migration of the F atom from a deeper site toward the Sc-terminated (010) surface of ScSi, axes c < a < b, the most weakly bound atom of an adsorbed layer of 10.3 F atoms/nm² (6 per cell), with the others left on the surface, from its most stable site up to 2.15 Å deep to that on the surface; r2SCAN+rVV10 on rescaled rev-vdW-DF2 geometries (remark: not checked against measurements; metastable, as a structure with another adatom moved lies lower; the saddle leads to a state with another adatom moved; not the effective barrier, as the route passes a lower minimum that would trap the atom); energy of the saddle point relative to the starting site, without zero-point energy 0.15 eV
N out-diffusion at the Si-terminated C54-TiSi2(111) surface, axes a < b < c, the most weakly bound atom of an adsorbed layer of 4.4 N atoms/nm² (3 per cell), with the others left on the surface, from its most stable site 2.15 to 4.3 Å deep to that up to 2.15 Å deep; r2SCAN+rVV10 on rescaled rev-vdW-DF2 geometries (remark: not checked against measurements; the clean surface is partly reconstructed; a lower route may have been missed; not the effective barrier, as the route passes a lower minimum that would trap the atom); energy of the saddle point relative to the starting site, without zero-point energy 0.71 eV